Computed values

Q: What does PBE0-D3(BJ)//ωB97X-D3(BJ) give for the dissociation of Zn(SiCl3)Cl into Zn(SiCl3) and Cl in the gas phase (remark: not checked against measurements)?
A: The dissociation energy at 0 K is 4.39 eV.

Task: estimate the PBEsol ΔSCF on r2SCAN+rVV10 geometries result for a Cl atom (in BCl2; bonded to B; one of 2 alike) of reacted BCl3 (split into CH3BCl2 (with CH3 from the slab, with no bond to the surface) and Cl (on Si)) on non-crystalline SiO2 carrying 4.1 Si-CH3 terminations per nm² of surface (surface coverage 0.69 nm⁻²) (remark: its lab check passed, but had no case like this; one small patch, and a learned potential made the glass; other products may be lower).
Answer: Cl 2p3/2 XPS peak position on a binding-energy scale zeroed at the adsorbate-free surface's vacuum level and calibrated with one measured line 205.36 eV

Task: estimate the rev-vdW-DF2 result for Al(CH3CH(CH3)O)(C2H5)2 adsorbed on Al-terminated γ-TiAl(110) (remark: this method missed its lab check; some starts fell apart, so it may be short-lived).
Answer: binding energy to the surface (negative if bound) -2.04 eV and E_f (vs. Al(s), CH4(g), H2O(g), H2(g)) 2.17 eV

Task: estimate the r2SCAN+rVV10//rev-vdW-DF2 result for PtBr3 in R-3, No. 148 (remark: not checked against measurements).
Answer: Gibbs free energy of formation at 200 °C from solid Pt and Br2 gas at 1 bar (harmonic approximation) -0.246 eV/atom, Gibbs free energy of formation at 300 °C from solid Pt and Br2 gas at 1 bar (harmonic approximation) -0.186 eV/atom and Gibbs free energy of formation at 400 °C from solid Pt and Br2 gas at 1 bar (harmonic approximation) -0.127 eV/atom

Task: estimate the harmonic transition-state theory on r2SCAN+rVV10//rev-vdW-DF2 result for decomposition of surface-bound SiH2I to SiHI* and H* on Ru/Si-terminated CsCl-type RuSi (110) (remark: the same calculation in rev-vdW-DF2 missed its lab check on barriers).
Answer: log10 k_fwd (s⁻¹) at 200 °C 4.5, log10 k_fwd (s⁻¹) at 300 °C 5.9, log10 k_fwd (s⁻¹) at 400 °C 6.9 and log10 k_b (s⁻¹ per site, unit coverages) at 300 °C 7.8

Task: estimate the DFT (r2SCAN) result for an O atom (bonded to 2 In and 1 Ga; 2.70 Å from the defect) at an O vacancy holding one H (charge +1; as H on metal; the missing O was bonded to 2 In and 2 Zn; nearest metals In at 1.9 Å, Zn at 1.9 Å, In at 2.4 Å, Zn at 2.4 Å and Zn at 3.7 Å) in amorphous multicomponent oxide with In, Ga and Zn cations in a mole ratio of 2:1:3 (remark: such values missed their lab check; a learned potential made the glass).
Answer: ¹⁷O quadrupole coupling C_Q (eQV_zz/h) 3.92 MHz and quadrupolar asymmetry 0.30

Task: estimate the RPBE on r2SCAN+rVV10 geometries result for a shorted capacitor of wurtzite Al0.67Sc0.33N (0001) between Pt(111) electrodes (8 cation planes thick, ordered alloy with zigzag chains of the rarer cation, fcc Pt strained to fit the film, abrupt single-domain model) (remark: the same calculation in r2SCAN+rVV10 missed its lab check; includes any change in the interface's bonding).
Answer: n-type SBH difference between polarization states (away from minus toward the electrode) -0.33 eV

Q: What does LAK on r2SCAN geometries give for an O atom (bonded to 2 In, 1 Ga and 1 Zn; 3.84 Å from the defect) at an O vacancy holding one H (charge +1; as H on metal; the missing O was bonded to 2 In and 1 Zn; nearest metals In at 1.9 Å, In at 2.2 Å, Zn at 3.0 Å, Ga at 3.2 Å and In at 3.7 Å) in amorphous In-Ga-Zn oxide (In:Ga:Zn = 3:1:1) (remark: such values missed their lab check; a learned potential made the glass; includes a lasting rearrangement of the glass)?
A: The ¹⁷O quadrupole coupling C_Q (eQV_zz/h) is -3.61 MHz.

Task: estimate the hybrid DFT (HSE06) result for W on In's site next to a vacancy of Zn in InGaZnO4 in P2/m (Ga and Zn ordered in rows, charge +2, spin 1/2, on the In site with 6 O at a mean 2.19 Å, about C1 symmetry, nucleus: In with 6 O at 2.13 to 2.29 Å, 3.27 Å from the atom with the most spin) (remark: not fully relaxed; the isotropic part lacks core polarization).
Answer: smallest-magnitude principal component of the indium-115 hyperfine interaction -11.7 MHz, intermediate-magnitude principal value of the ¹¹⁵In hyperfine tensor -12.1 MHz and principal ¹¹⁵In hyperfine coupling constant of largest magnitude -12.4 MHz

Q: What does r2SCAN+rVV10 give for Ga-doped m-Hf0.5Zr0.5O2 (P21/c), 6.25 cat% Ga, with 1.56% compensating O vacancies (-1% biaxial strain relative to the polar phase's (001) plane, lowest-energy orientation for this phase, one Hf15Zr15Ga2O63 SQS cell)?
A: The mean Born charge of gallium is 3.51 e, the mean Born charge of hafnium is 5.14 e, the mean Born charge of zirconium is 5.23 e and the mean Born charge of oxygen is -2.58 e.

Q: What does ωB97M-V/C-PCM//B3LYP-D4 give for the aqueous cleavage of the Si-O bond of Si(OSi(OH)3)2F-OSi(OH)3 (a cluster model of SiO2) by acid hydrolysis with H3O⁺ (microsolvated by 3 extra waters, 1 mol/L etchant, associative route) (remark: this method missed its lab check; probably too high, as the hydronium must stay beside the bond)?
A: The ΔG‡(25 °C, largest rise from reactants or any earlier minimum) is 92.1 kJ mol⁻¹ and the decadic logarithm of the Eyring–Polanyi rate per bond in s⁻¹ at 25 °C with etchant at 1 mol dm⁻³ is -3.3.

Q: What does r2SCAN + T-matrix and Boltzmann transport give for a tungsten-for-aluminum substitution (WAl) in zinc blende AlP in F-43m, No. 216 (q = +1, S = 2/2, without phonon–carrier scattering, n_def = 1×10²⁰ cm⁻³) (remark: this method missed its lab check on dopants that give free carriers; leaves out scattering by the defect's spin or reorientation)?
A: The average phonon-defect scattering rate at 1 THz due to the mass difference only is 1.6 ns⁻¹, the average phonon-defect scattering rate at 1.5 THz due to the mass difference only is 18 ns⁻¹, the average phonon-defect scattering rate at 2 THz due to the mass difference only is 260 ns⁻¹, the average phonon-defect scattering rate at 3 THz due to the mass difference only is 110 ns⁻¹, the average phonon-defect scattering rate at 4 THz due to the mass difference only is 67 ns⁻¹ and the average phonon-defect scattering rate at 6 THz due to the mass difference only is 67 ns⁻¹.

Q: What does rev-vdW-DF2//r2SCAN+rVV10 give for the reaction SiHCl* → SiCl* + H* (decomposition of an adsorbed fragment; the group's H moves to a surface Ge atom that is bonded to its site) bridging neighbouring atoms of two dimers in one row (Ge and Ge) on otherwise clean Si(001)-2×1, with its top layer of Ge (2.36 nm² cell) (remark: not checked against measurements; a state with two lone dangling bonds may have a lower, spin-polarized form; the initial surface has a lower form)?
A: The reaction energy (negative = exothermic) is -0.16 eV.

Q: What does DFT (r2SCAN) give for HfO2 (polar orthorhombic Pca2₁) doped with Mg on 3.12% of the cation sublattice and charge-balanced by vacancies on 1.56% of O sites (-3% biaxial strain relative to the polar phase's (001) plane, lowest-energy orientation for this phase, one Hf31MgO63 SQS cell) (remark: not checked against measurements)?
A: The ΔE relative to the polar Pca2_1 film is -61.4 meV per formula unit.

Q: What does DD-RSH-CAM give for an interstitial potassium atom (K_i) in γ-InSe (remark: this charge state isn't settled)?
A: The shortest K–Se bond length, q = +1 is 2.94 angstrom.

Task: estimate the optB88-vdW//rev-vdW-DF2 result for an adlayer of atomic Co on Co/Si-terminated CoSi(100) (1.17 nm² cell) (remark: not checked against measurements; lies above a mixture of thinner and denser layers in rev-vdW-DF2; may be far too high, as forms that rebuild the surface were set aside).
Answer: adlayer formation energy per adsorbate at 12.8/nm², with bulk Co as the reference state 0.54 eV

Q: What does r2SCAN+rVV10 give for the reaction [C4H11O3Si]* + Mo(CO)6 → [C4H11O3Si]Mo(CO)5* + CO at a full inhibitor layer of butyltrihydroxysilane (bound by Si(nBu)(OH)3 → SiC4H11O3* + ½ H2; 5.4 per nm²), less one molecule per cell, on bare tungsten(110) (cell footprint 1.48 nm²) (remark: not checked against measurements; the reference layer relaxed to a lower form; the separated products may be too high)?
A: The reaction energy including product desorption, relative to the separated reactants is 1.38 eV.

Q: What does harmonic transition-state theory on rev-vdW-DF2 give for the decomposition of surface-bound Ru(CH2CHCHCH2) to surface-bound Ru(CH2CHCHCH) and hydrogen adatom on Ru(0001) (remark: this method missed its lab check on barriers)?
A: The log10 k_fwd (s⁻¹) at 200 °C is 10.6, the log10 k_fwd (s⁻¹) at 300 °C is 11.1, the log10 k_fwd (s⁻¹) at 400 °C is 11.4 and the log10 k_b (s⁻¹ per site, unit coverages) at 300 °C is 7.6.

Task: estimate the DFT (PBEsol) result for scandium and tantalum co-doped ZrO2, antipolar orthorhombic phase (Pbca), at 12.5% and 12.5% of cation sites, respectively (zero stress, one Zr24Sc4Ta4O64 special quasirandom structure (SQS)) (remark: not checked against measurements).
Answer: calculated E_gap (counting any defect levels) 3.49 eV

Task: estimate the r2SCAN+rVV10 result for an unsupported 4-cation-layer HfO2 (111) slab cleaved from the monoclinic P21/c phase (clean surface) (remark: not checked against measurements; the k-mesh can miss a band edge).
Answer: bulk-referenced electron affinity (average of the two surfaces) 2.82 eV

Task: estimate the harmonic transition-state theory on rev-vdW-DF2 result for the dissociation of adsorbed SiClF3 into adsorbed SiClF2 and F on the Ni/Si-terminated NiSi(111) surface (remark: this method missed its lab check on barriers; the saddle is mainly another motion than the bond's breaking).
Answer: log10 k_fwd (s⁻¹) at 200 °C 5.0, log10 k_fwd (s⁻¹) at 300 °C 6.2, log10 k_fwd (s⁻¹) at 400 °C 7.0, log10 k_b (s⁻¹ per site, unit coverages) at 300 °C -3.3 and log10 γ at 300 °C, γ = reaction probability per gas-surface collision -7.4

Task: estimate the r2SCAN+rVV10 result for the reaction Si-O + H2O → Si-OH + H-O of one molecule with one Si-O bond in amorphous Al2SiO5 (at one 1.61 Å bond picked as typical, with the attacked Si bonded to 4 O, and the leaving O to 2 Si at an angle of 144° to the bond, at the transition state) (remark: a learned potential made the glass; other bonds change too; the highest of 2 saddles; a higher saddle may lie on the way).
Answer: partial charge of the attacked silicon from Bader analysis 3.25 e, partial charge (Bader) on the leaving O -1.56 e, net Bader charge on the reacting molecule's O -1.40 e and AIM charge on the hydrogen atom being transferred 0.63 e

Q: What does transition-state theory on optB88-vdW//r2SCAN+rVV10 give for the reaction Si-H* + aniline → Si-NHPh* + H2 on Si(100)-(2×1), with one NH2 and one H on each dimer, and every NH2 on the same side of the row (1.18 nm² cell, gas at 10 Pa) (remark: r2SCAN+rVV10 missed its lab check on sticking probabilities; with estimated vibrations)?
A: The log10 of the rate constant from the adsorbed state in s⁻¹ at 250 °C is -6.5.

Q: What does DFT (PBEsol) give for Lu5Ir2 in C2/c (r2SCAN structure, axes b < c < a)?
A: The resistivity-mean free path product ρλ in the constant-λ approximation (from the orientationally averaged conductivity) is 28.9 ×10⁻¹⁶ Ω m².